Simulation summary

compound & symmetry & functional & remark & net spin moment [Bohr magnetons per atom] \\
\hline
NaNiF4 & Cmc21 & HSE06 & - & 0.17 \\
Rb2AgRhCl6 & Fm-3m & HSEsol & - & 0.00 \\
TlInCr2O8 & C2/m & r2SCAN & - & 0.00 \\
Co4Cr16O39 & Pmm2 & r2SCAN & the magnetic order is undecided & 0.44 \\
LaIn2 & P6/mmm & r2SCAN & - & 0.00 \\
ScTiTaNbCN3 & P3m1 & r2SCAN & - & 0.00 \\
Mg5Po3Te2 & Cmc21 & r2SCAN+rVV10 & - & 0.00 \\
brownmillerite Ca2Cr2O5 & - & r2SCAN+U & - & 0.00 \\
LiNiO2 (lithium nickel dioxide) & Pna21 & r2SCAN+U & - & 0.00 \\
Au5SeS2 & C2/m & r2SCAN+D4 & - & 0.00 \\
LiMnPO5 & C2 & r2SCAN+U & - & 0.00 \\
AlHSe & Pbca & r2SCAN+rVV10 & - & 0.00 \\
CuC4N3 & R-3c & r2SCAN & - & 0.00 \\
SnS (stannous sulfide) & Cmc21 & r2SCAN+rVV10 & - & 0.00 \\
La2PoTe & R-3m & r2SCAN+rVV10 & - & 0.00 \\
Cs2Pd3ZrF12 & R-3m & r2SCAN & - & 0.11 \\
Ho3Pt4Al4 & Immm & PBE & 4f moments left out & 0.00 \\
NaNi2P2 & I4/mmm & r2SCAN+rVV10 & - & 0.00 \\
Ca2H(BH4)3 & P1 & r2SCAN & - & 0.00 \\
LiCa2Ge & Fm-3m & r2SCAN & - & 0.00 \\
Pt2AuGa4Al2 & P-3m1 & r2SCAN & - & 0.00 \\
KSrNbTcO6 & F-43m & r2SCAN & - & 0.00 \\
Na2PtH4 & I4/mmm & PBE & - & 0.00 \\
KMoOCl4 & P4 & r2SCAN+U+rVV10 & - & 0.00 \\